Calculated properties

When an isolated sheet of ordered Hf0.5Zr0.5S2 (+6% equibiaxial in-plane strain) is calculated with PBEsol, the ionization potential is 6.6 eV.
We ran PBE on ordered PtS0.75Se0.75Te0.5 [Pm] (+1.6% strain along the [010] axis, no transverse cell relaxation) (remark: doubtful) and found that its density of states within about 0.4 eV of the Fermi energy is 0.231 states/eV per atom.
We ran HSE03 on cubic MoO6Sr2Zn and found that its calculated lowest direct band-gap energy E_dir is 3.560 eV.
When N3NbTaZr [C2/c] (uniaxial strain ε = -0.5% along [001]) is calculated with CHGNet 0.3.0 (machine-learned potential), the volume is 11 Å³/atom.
We ran HSE06 on α-O4Sr2V [I4/mmm] (+1.5% biaxial strain parallel to (110)) and found that its total magnetic moment per atom is 0.1 Bohr magnetons per atom.
We ran PBE+D3(BJ) on MoSeTe [P-6m2] (+0.5% biaxial strain parallel to (0001)) and found that its volume is 22 Å³/atom.
We ran PBE on Ga9La3Ni2 [Immm] and found that its maximum local spin moment is 0.000 μB.
We ran MACE-MPA-0+D3(BJ) (machine-learned potential) on AgInNa2O2 [I4mm] and found that its volume is 17 Å³/atom.
We ran PBEsol on MoN2Nb [P-3m1] (uniaxial strain ε = -3% along [0001]) and found that its density of states within about 0.2 eV of the Fermi energy is 0.396 states/eV per atom.
When ordered GaTe0.25Se0.25S0.5 [P3m1] is calculated with LDA, the elastic constant C33 is 43.27 GPa, the elastic constant C44 is 16.11 GPa and the Hill-averaged Poisson ratio is 0.236.
Experiment gives NiF2 (P42/mnm) a band gap of 9.0 eV. When rutile nickel difluoride [P4_2/mnm] is calculated with PBE, the calculated energy band gap is 1.2 eV.
In experiments on MnN (θ, tetragonally distorted rocksalt, I4/mmm), the ordered moment is 3.3 μB (for Mn, 298 K, neutron powder diffraction). When manganese mononitride [Fm-3m] is calculated with PBEsol (remark: not the ground state), the density of states within about 0.2 eV of the Fermi energy is 0.602 states/eV per atom, the average band velocity magnitude at EF is 5.170 10⁵ m/s, the spin polarization around the Fermi energy is -12.44 %, the maximum local spin moment is 2.372 μB and the E − EWZ is 8.14 meV atom⁻¹.
We ran HSE06 on ordered HfSn0.5Si0.5O4 [I-4m2] and found that its calculated energy band gap is 5.3 eV.
When GaN5Sr6 [P6_3/mcm] (+1% biaxial strain parallel to (0001)) is calculated with PBEsol (remark: doubtful: the gap is so narrow that the bands may be inverted), the hole eff. mass (directional harmonic avg.) is 2.162 m0.
In the lab, unstrained LiTaO3 (R3c) shows a band gap of 4.7 eV. We ran PBEsol0 on ferroelectric lithium metatantalate (-1.2% biaxial strain parallel to (0001)) and found that its calculated energy band gap is 6.1 eV.
We ran RPBE on LiS2Y [R-3m] and found that its calculated lowest direct band-gap energy E_dir is 2.990 eV.
When 1T-niobium(IV) telluride [P-3m1] (-3% biaxial strain parallel to (0001)) is calculated with PBE+D3(BJ), the strain component in the direction normal to (0001) is 3.063 %.
When ordered Zr0.5Ti0.5O2 [I-4m2] (+4.5% equibiaxial strain in (001), other strain components zero) is calculated with PET-OMat-S (machine-learned potential), the elastic strain energy is 62.23 meV atom⁻¹ and the mean in-plane normal stress in the tension-positive convention is 14.96 GPa.
When Cd2F6Zn [Immm] is calculated with LDA (remark: doubtful), the hole eff. mass (directional harmonic avg.) is 3.321 m0.
When AlIn3N6Sc2 [Pm] (uniaxial strain ε = -1% along [100]) is calculated with r²SCAN, the elastic strain energy is 1.223 meV atom⁻¹ and the uniaxial stress (tension positive) is -3.221 GPa.
We ran PET-OMAD-S (machine-learned potential) on SiGe [R-3m] and found that its arithmetic mean of the Voigt and Reuss shear moduli is 45.60 GPa, its modulus of elasticity (Hill average) is 114.0 GPa, its elastic constant C11 is 144.7 GPa, its elastic constant C12 is 47.01 GPa, its elastic constant C13 is 36.94 GPa and its elastic constant C33 is 152.3 GPa.
We ran rSCAN on yttrium monosulphide [Fm-3m] (at the lattice parameters of YSe) (remark: without LO-TO splitting) and found that its highest Γ-point phonon frequency is 223 cm^-1.
We ran PBE on BiCuInZr [P4/nmm] (+2% biaxial strain parallel to (001)) and found that its density of states within about 0.2 eV of the Fermi energy is 0.491 states/eV per atom and its elastic strain energy is 6.309 meV atom⁻¹.
When alpha-aluminium oxide (under 15 GPa) is calculated with PBEsol, the ΔV/V0 is -5.352 %.